Calculated properties

## CaCO3 (010) surface (C2221)
DFT (r2SCAN) results
remark: perhaps lowered by a distortion
specific surface energy: 0.3 J m-2
experimental value: CaCO3 (R-3c): surface energy 0.23 J/m² (experimental)

## MgCaGe2 (C2/m)
DFT (r2SCAN) results
ΔH_f: -0.4 eV per atom

## MgNi3C (Pm-3m)
DFT (PBEsol) results
density: 6.57 g/cm^3
signed distance to the hull of all other phases (positive above): 45 meV/atom
N(E_F): 1.07 per eV per atom

## calcium ferrite-type CaAl2O4 (Pnma), (001) surface
DFT (r2SCAN) results
specific surface energy: 1.7 J m-2

## Al4SiC2 (P21/m), no spin
DFT (r2SCAN) results
volume: 13 Å³/atom

## Cr2O5 (Pmmn), double counting: following, bands: r2scan, kelvin: 600
r2SCAN+DMFT at 600 K, paramagnetic results
DMFT band gap in the paramagnetic phase: 0.0 eV
maximum single-axis long-lived local moment of the paramagnetic phase from DMFT: 0.24 Bohr magnetons
largest instantaneous local magnetic moment along one axis from DMFT: 1.69 Bohr magnetons

## SnGaSb (P63mc)
r2SCAN+rVV10 results
ΔH_f: -0.1 eV per atom

## Ga2HgS2 (P63/mmc)
r2SCAN+rVV10 results
ΔH_f: -0.6 eV per atom

## NiBe4O5 (Pca21)
r2SCAN+U results
ΔH_f: -2.7 eV per atom

## Th4NiN4 (I4/mmm), compare: mixture
DFT-LDA results
calculated LDA band gap: 0.00 eV

## RhNb2O7 (Pnna)
r2SCAN+rVV10 results
remark: the magnetic order is undecided
net magnetization: 0.1 μB/atom

## chondrodite Mg5Si2O8F2 (100) surface
DFT (r2SCAN) results
specific surface energy: 1.3 J m-2